Calculated properties

| Crystal | Space group | Theory | Remark | Formation enthalpy [eV per atom] |
|---|---|---|---|---|
| CaZrN2 | Imma | DFT-LDA | doubtful: it includes the strain energy of another functional's geometry | -2.05 |
| Sr4AlGaTe8 | Pm | GGA-PBEsol | - | -1.06 |
| rhombohedral IrPt3Sb8 | R-3 | DFT-LDA | doubtful: it includes the strain energy of another functional's geometry | -0.45 |
| trigonal Pb2CdSe3 | P-3m1 | vdW-DF-C09 | doubtful: it includes the strain energy of another functional's geometry | -0.58 |